WMoSSe3 (P2_1/m), two-dimensional (2D) nanosheet, N = 4 layers by HSE06+D3 -> computed min. direct gap 1.940 eV
ScSH (P-6m2), (11-20) surface, 5.2 Å film by HSE03 -> computed min. direct gap 1.607 eV
cesium gold hydride Cs2AuH5 (I4mm), (100) face, 6.2 Å thick film by HSEsol -> computed min. direct gap 2.790 eV
lanthanum nickel oxide La2Ni2O5 (P4_2/m), (101) face, 8.3 Å thick film by HISS+SOC -> computed min. direct gap 3.510 eV
zirconium tin sulfide ZrSnS4 (P2_1/m), two-dimensional (2D) nanosheet, layer count 1 by HSE06+D3 -> computed min. direct gap 2.357 eV
NaLi4NBr2 (R-3m) by HSE12s -> computed min. direct gap 2.579 eV, hole eff. mass (directional harmonic avg.) 1.092 m0
lead polonide (Fm-3m), (001) face, 6.6 Å thick film by HSE12s -> computed min. direct gap 1.228 eV
Ga2AlN2P (Imm2) by HISS -> computed min. direct gap 1.572 eV, hole eff. mass (directional harmonic avg.) 0.429 m0